Mn3Al2B2 (Cmmm); DFT-r2SCAN (remark: doubtful); formation energy: -0.34 eV per atom
BaHBr2 (P2/m); DFT-r2SCAN; formation energy: -2.00 eV per atom
Ga7P3As2Sb2 (Cm); DFT-r2SCAN; formation energy: -0.38 eV per atom
ZrSn2Se6 (P-31m); SOGGA (remark: doubtful: it includes the strain energy of another functional's geometry); formation energy: -0.59 eV per atom